DFT results

According to DFT-r2SCAN, Sc3B5Bi in P-6m2 has a calculated density of 5.57 g/cm3, an energy relative to the most stable decomposition products of 74 meV/atom, an E_coh of 5.81 eV atom⁻¹ and an electronic DOS g(EF) of 0.34 per eV per atom.
According to r2SCAN+rVV10, GeS2 (germanium disulfide) in P42/nmc has a modulus of rigidity (G) of 19 GPa and a modulus of elasticity in tension of 49 GPa. Measurements on GeS2 (amorphous) find a shear modulus of 8.9 GPa and a Young's modulus of 20 GPa.
According to DFT-r2SCAN, NaYNiGa3 in I-4m2 has a calculated density of 5.22 g/cm3, an E_coh of 3.51 eV atom⁻¹ and an electronic DOS g(EF) of 0.552 per eV per atom.
According to band alignment in G0W0 (on r2SCAN's bands), the (100) As1 Cs3 Se3 surface in P213 has an IP (G0W0) of 5.01 eV and a G0W0 electron affinity of the most stable surface of 1.16 eV.
At the DFT-r2SCAN level, Mo6 Nb1 S8 in P-1 shows a calculated density of 5.48 g/cm3, an energy relative to the most stable decomposition products of 44 meV/atom, an E_coh of 5.07 eV atom⁻¹ and an electronic DOS g(EF) of 0.30 per eV per atom.
At the DFT-r2SCAN level, Al5 O12 Tl3 in Ia-3d shows a calculated density of 7.12 g/cm3 and an E_coh of 5.24 eV atom⁻¹.
According to r2SCAN+rVV10, HgZn38PtTe40 in Pm (remark: the magnetic order is undecided) has a highest magnetic moment on any atom of 0.47 μB and an energy advantage of parallel spin alignment over the best alternative arrangement of -2 meV per magnetic atom.
According to r2SCAN+rVV10, the (013) In1 Ir3 S3 Te2 surface in P212121 has an E_surf of 1.18 J m⁻².
At the DFT-r2SCAN level, a (101) slab of MnB2 (manganese diboride) in Pnma shows an E_surf of 2.23 J m⁻².
At the DFT-r2SCAN level, B7 Sc2 W5 in Cmcm shows a modulus of rigidity (G) of 219 GPa and a modulus of elasticity in tension of 525 GPa.
According to DFT-r2SCAN, PtAsP in P213 has an atomic volume of 16.8 Å³ per atom.
According to DFT-r2SCAN, Al1 Au1 Cu2 in I4/mmm (spin polarization neglected) has an atomic volume of 13.6 Å³ per atom.
At the DFT-r2SCAN level, Ta2V4O15 in P4/n shows a calculated density of 5.04 g/cm3, an energy relative to the most stable decomposition products of 37 meV/atom and an E_coh of 6.35 eV atom⁻¹.
At the DFT-r2SCAN level, the (10-1) surface of Mg4ZrN4 in P-1 shows an ionisation energy of 4.18 eV.
According to r2SCAN+U, Cu1 Ir1 O2 in P63/mmc has a calculated density of 9.74 g/cm3 and an energy relative to the most stable decomposition products of 157 meV/atom.
According to DFT-r2SCAN, O3 Pa1 Tl1 in Fd-3m has a magnetic moment of 0.00 μ_B/atom.
At the DFT-r2SCAN level, Zr3C2As2 in P-3m1 shows a formation enthalpy of -0.81 eV atom⁻¹.
According to DFT-r2SCAN, Rh2In3As in Fmm2 has an atomic volume of 18.8 Å³ per atom.
At the DFT-r2SCAN level, Ba12 O36 W2 Zr9 in Cmmm shows a calculated density of 6.42 g/cm3, an energy relative to the most stable decomposition products of 29 meV/atom and an E_coh of 6.69 eV atom⁻¹.
At the HSE06, as a correction to r2SCAN level, the (100) B2 Hf2 O7 surface in Pnma (against: SiC) shows a HSE06 ionisation potential (IP) of 8.14 eV and an electron affinity χ calculated with HSE06 of 1.57 eV.
According to DFT-r2SCAN, the (201) Al5 Fe1 Hf2 Ir3 Os6 Ta2 Zr1 surface in P1 (spin polarization neglected) (remark: may be polar) has an E_surf of 3.08 J m⁻².
According to DFT-r2SCAN, MgCdAs4 in P2221 has a calculated density of 4.86 g/cm3, an energy relative to the most stable decomposition products of 26 meV/atom and an E_coh of 2.66 eV atom⁻¹.
According to DFT-HSE06, As4 In5 P1 in I-4 has a theoretical bandgap energy of 0.55 eV.
According to DFT-r2SCAN, Ag1 Nb2 O6 in P21/c has an atomic volume of 12.6 Å³ per atom.